TaP in P-6m2 by DFT (r2SCAN) → interband contribution to ε2 at 3 eV 15, interband contribution to ε2 at 5 eV 13
AcNpO5 in Immm by DFT (r2SCAN) → energy above the hull (EAH) 0.0 meV/atom, E_coh 6.24 eV/atom, theoretical density 7.12 g/cm³, ΔHf (incl. SOC) -3.138 eV/atom
Ba8RhAs3Br4 in R-3m by r²SCAN+rVV10 shifted to the HSE06 gap → refractive index extrapolated to infinite wavelength 2.54, ε∞ 6.45, index of refraction at 589 nm 3.47, long-wavelength birefringence 0.087, double refraction for 589 nm light 0.379, lowest photon energy with direct absorption coefficient α_dir ≥ 1 μm⁻¹ 2.06 eV
BaAgCdCl6 in C2 by r²SCAN+rVV10 → ΔE to next VB (same spin) 0.20 eV
ScPtZnIn in F-43m by DFT (r2SCAN) → mean Bader basin volume V_Bader of Sc 10.8 Å^3, mean Bader basin volume V_Bader of Pt 25.2 Å^3, mean Bader basin volume V_Bader of Zn 16.1 Å^3, mean Bader basin volume V_Bader of In 18.0 Å^3
Ti8Bi2Sb in C2/m by DFT (r2SCAN) → Sb 5s electron count per atom (filled states) 1.5, centre of gravity of the occupied Sb 5s states with respect to the Fermi energy -10.64 eV, Sb 5p electron count per atom (filled states) 3.7, centre of gravity of the occupied Sb 5p states with respect to the Fermi energy -4.17 eV
Ti3MoSn2 in Cmmm by DFT (r2SCAN) → Vzz(Mo) -1.02 ×10²¹ V/m², η of the EFG at Mo 0.05, Mo quadrupolar coupling magnitude 0.544 MHz, highest ν_NQR(Mo) 0.163 MHz, Vzz(Sn) -4.78 ×10²¹ V/m², η of the EFG at Sn 0.62
InBr2F in Immm by r²SCAN+rVV10 → In 5s electron count per atom (filled states) 0.7, In 5s-band center vs. VBM (occupied states) -5.33 eV, In 5p electron count per atom (filled states) 0.8, In 5p-band center vs. VBM (occupied states) -2.66 eV, Br 4p electron count per atom (filled states) 5.3, Br 4p-band center vs. VBM (occupied states) -1.23 eV
Sr2Zn7In in P-4m2 by DFT (r2SCAN) → Vzz(Sr) 1.87 ×10²¹ V/m², η of the EFG at Sr 0.25, Sr quadrupolar coupling magnitude 13.8 MHz, highest ν_NQR(Sr) 2.28 MHz, Vzz(In) -6.59 ×10²¹ V/m², η of the EFG at In 0.00
Cu3CdCl8 in C2/m by r²SCAN+rVV10 → hole effective mass along b 0.85 m₀
GdRuC2 in Cmcm by DFT (r2SCAN) (remark: metallic, and in good metals electrons carry most of the heat) → ratio of bulk modulus to shear modulus 1.83, speed of sound (longitudinal) 5.85 km s⁻¹, transverse speed of sound 3.29 km s⁻¹, Debye sound velocity vD 3.66 km s⁻¹, Debye temperature TD 461 K, κL,min 1.2 W/(m K)
Li2NpCl6 in P4_2/mnm by r²SCAN+U → E_f -2.08 eV/atom
SrBe(OH)4 in I4_1/acd by r²SCAN shifted to the HSE06 gap → ordinary index no at 589 nm (E ⊥ c) 1.57, refractive index at 589 nm for light polarized along c 1.55
Ti3TaZn in C2/m by DFT (r2SCAN) → absolute value of the spin moment μS at the Ta site (SOC included) 0.19 μ_B
Co2PaO4 in Imma by r²SCAN+U → magnetic moment 0.71 Bohr magnetons per atom
LaPt4In in Cmmm by DFT (r2SCAN) → In quadrupolar coupling magnitude 253 MHz, highest ν_NQR(In) 40.3 MHz
Cm2AsSe in R-3m by r²SCAN+rVV10 → cell volume per atom 25.4 Å3/atom
Zr5Pd9P7 in Amm2 by DFT (r2SCAN) → Drude plasma frequency 1.44 eV, rms electron group velocity at EF 2.08 ×10⁵ m/s, interconnect figure of merit ρλ 55.1 ×10⁻¹⁶ Ω m², lowest plasma frequency ωp 1.10 eV, ħω_p (max) 1.64 eV, ρ × λ (best axis) 43.6 ×10⁻¹⁶ Ω m²
Ag3UCl8 in C222 by r²SCAN+U → m*_DOS (electrons) 16 m₀, CB effective density of states at room temperature 1.6e+21 per cm³, separation between the lowest conduction band and the next one of the same spin 0.03 eV, hole effective mass mp* 3.4 m₀, m*_DOS,h 6.2 m₀, Nv at room temperature 3.9e+20 per cm³
Y2Co3Ru in P63/mmc by DFT (r2SCAN) → interband contribution to ε2 at 3 eV 18, interband contribution to ε2 at 5 eV 6.8
TbTc2 in P6_3/mmc by DFT (r2SCAN) → Fermi-level DOS projected onto Tb 5d orbitals (per eV per Tb atom) 0.47, Fermi-level DOS projected onto Tc 4d orbitals (per eV per Tc atom) 1.30
Mn2GaCr3S8 in R-3m by DFT (r2SCAN) → NN Mn–S separation 2.38 Å, NN Cr–S separation 2.42 Å, NN Ga–S separation 2.45 Å
Pd5GeSb in P4/mmm by DFT (r2SCAN) → Sb quadrupolar coupling magnitude 34.0 MHz, highest ν_NQR(Sb) 10.2 MHz
BiCu6O8 in Fm-3m by r²SCAN+U → NN Cu–O separation 1.94 Å, NN Bi–O separation 2.33 Å
K2LiSnCl5 in Cmc21 by r²SCAN+rVV10 → mean Bader basin volume V_Bader of K 21.3 Å^3, mean Bader basin volume V_Bader of Li 4.0 Å^3, mean Bader basin volume V_Bader of Sn 27.1 Å^3, mean Bader basin volume V_Bader of Cl 34.4 Å^3
Ca2ZnSb2 in P21/c by r²SCAN+rVV10 → mean atoms-in-molecules (AIM) charge on Ca 1.41 e, mean atoms-in-molecules (AIM) charge on Zn 0.12 e, mean atoms-in-molecules (AIM) charge on Sb -1.47 e
Y3Zn4Sn4 in Immm by DFT (r2SCAN) → mean Bader basin volume V_Bader of Y 18.2 Å^3, mean Bader basin volume V_Bader of Zn 19.2 Å^3, mean Bader basin volume V_Bader of Sn 29.7 Å^3
PdSiTe4 in Cmc2_1 by r²SCAN+rVV10 → NN Pd–Si separation 2.33 Å, NN Si–Te separation 2.62 Å, NN Pd–Te separation 2.73 Å, nearest-neighbour Te–Te distance 2.74 Å
Y2AlSn in P2_1/m by DFT (r2SCAN) → perceptual lightness L* 71, a* value -2, b* 2, C* 3
Sc2HfTe4 in C2/m by r²SCAN+rVV10 → Vzz(Sc) -2.44 ×10²¹ V/m², η of the EFG at Sc 0.01, Sc quadrupolar coupling magnitude 13.0 MHz, highest ν_NQR(Sc) 2.79 MHz, Vzz(Hf) -18.5 ×10²¹ V/m², η of the EFG at Hf 0.83
V2CoPd9 in P4/mmm by DFT (r2SCAN) → D(EF) 0.95 per eV per atom
CsCd2ScBr8 in C2/m by r²SCAN+rVV10 → energy above the hull (EAH) 87 meV/atom, E_coh 3.09 eV/atom, theoretical density 4.28 g/cm³